Simulation summary

formula & symmetry & system & theory & remark & result & experiment \\
\hline
Ca1 Pt2 Sc1 Ti1 & I-4m2 & - & SCAN+rVV10 & - & volume per atom 20.7 A^3/atom & - \\
Be1 Cd4 S1 Se4 & Imm2 & - & r²SCAN & - & crystallographic density D$_{x}$ 5.255 g/cc; nearest-neighbor distance averaged over all atoms 2.521 angstrom; cell length a 4.086 angstrom; b lattice parameter 4.124 angstrom; unit-cell parameter c 30.25 angstrom; Be-site bond length averaged over the 4 nearest neighbours 2.304 angstrom & - \\
Au5 Ta1 & P-62m & - & PBEsol & - & B$_{0}$ 197 GPa & - \\
Ba2 Cd1 O6 W1 & I4/m & pressurized to 6 GPa & PET-MAD-S 1.6 (machine-learned potential) & - & volume per atom 14.0 A^3/atom & - \\
zinc-blende magnesium selenide & - & - & M11-L & - & calculated electronic band gap 3.45 eV & band gap = 4.05 eV (zinc blende, 300 K) \\
Ba1 Ca1 Ni1 & P2$_{1}$/m & ε_[100] = +1%, uniaxial & SevenNet-0 (machine-learned potential) & doubtful: it relaxed to a cell whose proportions differ from the given one's by over 8% & volume per atom 34.5 A^3/atom & - \\
As2 Be1 Ge2 Mg1 P2 & C2 & - & PBEsol & - & mean nearest-neighbour (NN) distance of phosphorus for a coordination number of 4 2.347 angstrom; mean nearest-neighbour (NN) distance of arsenic for a coordination number of 4 2.421 angstrom & - \\
TiCuAl4 & P3m1 & - & MS-B86bl & - & calculated electronic band gap 0.00 eV & - \\